| formula | space group | system | theory | remark | result |
|---|---|---|---|---|---|
| Ni monomer on Mg(0001) | - | - | r2SCAN+rVV10 | this method missed its lab check on metal adatoms; one such structure, met by chance | adsorption energy from the free atom, once it has entered or rearranged the surface -4.267 eV |
| ferroelectric t-PbTiO₃(001) (P4mm) between (001)-oriented copper plates with no voltage across them | - | ferroelectric thickness 16 cation layers, lower face TiO₂, upper face PbO, fcc copper contacts strained to match it, ideally abrupt interfaces, one domain, P toward the top contact after switching on its own from the opposite direction | PBEsol on r2SCAN+rVV10 geometries | not checked against measurements; the electrode is strained by up to 8.7%; a band edge is near the Fermi level in r2SCAN+rVV10, so carriers may spill into the film | out-of-plane electric field in the film (negative if it opposes the polarization) -2.0 MV/cm |
| magnesia | Fm3̄m | Tc at the Mg position (Tc_Mg), charge +1, spin 1, about D4h symmetry, nucleus: Mg with 6 O at 2.07 to 2.14 Å, 3.02 Å from the atom with the most spin, mean of 8 alike | HSE06 | - | quadrupole coupling eQVzz/h of ²⁵Mg -1.40 MHz; field-gradient asymmetry η 0.83; net spin on the atom (in its Voronoi cell) 0.002 electrons |
| wurtzite aluminum nitride | P6₃mc | defect pair of Zr at the Al position and an Al-site vacancy (Zr_Al–V_Al), charge -1, spin 1/2, about C1 symmetry, nucleus: Al with 4 N at 1.86 to 1.89 Å, 1.89 Å from the atom with the most spin | PBEsol on HSE06 geometries | the isotropic part lacks core polarization | isotropic ²⁷Al hyperfine coupling a -18.9 MHz; axial ²⁷Al hyperfine coupling b (A∥ = a + 2b) 0.88 MHz |
| SiBr₃F + HF → SiBr₂F₂ + HBr TS (protolysis, gas phase) | - | singlet reaction channel | ωB97X-D3(BJ) | - | magnitude of the imaginary frequency 245 cm-1; total Hirshfeld charge on the first reactant's atoms -0.11 e |
| Ga-Zn-O in the amorphous phase (Ga:Zn at. ratio 1:5) | - | Zn atom (neighbours O at 1.91, 1.92 and 1.98 Å; nearest metal Zn at 2.60 Å; 1.93 Å from the defect) at an O vacancy holding one H (charge 0; as H on metal; the missing O was bonded to 4 Zn; nearest metals Zn at 1.9 Å, Zn at 1.9 Å, Zn at 2.2 Å, Zn at 2.7 Å and Zn at 2.9 Å) | r²SCAN | not checked against measurements; a learned potential made the glass; it may ionize in a larger cell; the isotropic part lacks core polarization; this form is never the stable one in HSE06 | isotropic ⁶⁷Zn hyperfine coupling 219 MHz; principal ⁶⁷Zn hyperfine value (smallest in size) 207 MHz; principal ⁶⁷Zn hyperfine value (middle in size) 211 MHz; principal ⁶⁷Zn hyperfine value (largest in size) 237 MHz |
| amorphous phase of In-Ga-Zn-O with 3:1:1 cation stoichiometry | - | Ga atom (neighbours O at 1.83, 1.88, 2.08 and 2.25 Å; H at 1.66 Å; nearest metal In at 3.09 Å; 1.66 Å from the defect) at an O vacancy holding one H (charge +1; as H on metal; the missing O was bonded to 2 In and 1 Ga; nearest metals Ga at 1.8 Å, In at 2.1 Å, In at 2.6 Å, In at 3.2 Å and In at 3.7 Å) | r²SCAN | such values missed their lab check; a learned potential made the glass | quadrupole coupling C_Q of ⁷¹Ga 20.5 MHz; field-gradient asymmetry η 0.60 |
| amorphous phase of In-Ga-Zn-O with 1:1:4 cation stoichiometry | - | Zn atom (neighbours O at 1.88, 2.08 and 2.11 Å; H at 1.63 Å; nearest metal Ga at 2.66 Å; 1.35 Å from the defect) at an O vacancy holding one H (charge -1; as H on metal; the missing O was bonded to 2 Ga and 2 Zn; nearest metals Zn at 1.3 Å, Ga at 1.9 Å, Ga at 2.4 Å, Zn at 2.5 Å and Zn at 2.9 Å) | r²SCAN | not checked against measurements; a learned potential made the glass; metals trap two of the electrons, and in HSE06 such forms are almost never as stable as charge +1; without the cell's charged background, about 0.2 eV higher per unit of positive charge; with the core hole its sign may differ | initial-state Zn 1s binding-energy shift (relative to its element's mean in the defect-free film) 0.93 eV; initial-state Zn 1s binding-energy shift (relative to the same atom without the defect) 0.82 eV |